DFT results

With r2SCAN+rVV10, we obtain for SrMnSb2 in P4/nmm a field gradient Vzz (Sr) of -0.28 ×10²¹ V/m², a field gradient's asymmetry (Sr) of 0.00, a quadrupole coupling size (Sr) of 2.03 MHz, a highest NQR line (Sr) of 0.339 MHz, a field gradient Vzz (Mn) of 1.15 ×10²¹ V/m² and a field gradient's asymmetry (Mn) of 0.00. Calculations on Mn2FeGa in Fm-3m with r2SCAN yield a permittivity at 633 nm (ε1) of -0.81 and a permittivity at 633 nm (ε2) of 18. With r2SCAN, we obtain for SrGa2Ge2O8 in P21/c a bulk over shear modulus of 2.42, a longitudinal sound speed of 5.03 km/s, a transverse sound speed of 2.59 km/s, a mean sound speed of 2.90 km/s, a Debye temperature of 353 K and a minimum lattice thermal conductivity of 0.94 W/(m K). Calculations on tetragonal strontium palladium indium antimonide (Sr2Pd4In3Sb) in P-4m2 with r2SCAN yield an absorption of a small sphere in water (400 to 700 nm) of 35 μm²/μm³ and an absorption of a small sphere in water (700 to 1350 nm) of 3.9 μm²/μm³.